DFT (LDA) predicts that Zn replacing Ga (Zn_{Ga}) in tetragonal Ga2S3 [No. 109] (1 in every 16 substituted) (remark: doubtful: it includes the strain energy of another functional's geometry) has a substitution energy of 1.3 eV.

DFT (r2SCAN) gives Si replacing Al (Si_{Al}) in monoclinic Ni4Al [No. 12] (1 in every 6 substituted) a substitution energy of -0.1 eV.

MACE-MPA-0 (machine-learned potential) gives Ge substituting for Ga (next to 6 Ga, 3 Rh, 4 Ru and 1 Sc) in ScRu2RhGa4 [R-3m] (1 in 16) a substitution energy of 0.3 eV.

DFT (PBEsol) predicts that Fe replacing Mn (Fe_{Mn}) (site 2 of 2) in hexagonal Mn6GaGe [No. 187] (1 in every 18 substituted) (remark: doubtful: the cells may be in different spin or electronic states, so their differences needn't come from the stated change) has a substitution energy of -0.5 eV.

DFT (LDA) predicts that W replacing Cr (W_{Cr}) in cubic MoCr4Pt [No. 216] (1 in every 16 substituted) (remark: doubtful: it includes the strain energy of another functional's geometry) has a substitution energy of 0.7 eV.

DFT (r2SCAN) predicts that Cl substituting for Se (14-fold site) in La4N2Se3 [C2/c] (1 in 12) has a substitution energy of 0.0 eV.

DFT (LDA) gives Ga replacing Ge (Ga_{Ge}) (4-fold site) in orthorhombic Ca2CuZn4Ge3 [No. 21] (1 in every 9 substituted) (remark: doubtful: it includes the strain energy of another functional's geometry) a substitution energy of -0.1 eV.

hybrid DFT (HSE06) predicts that Mn substituting for Mg in orthorhombic MgSiN2 [Pna21] (1 in 8) has a substitution energy of 1.1 eV.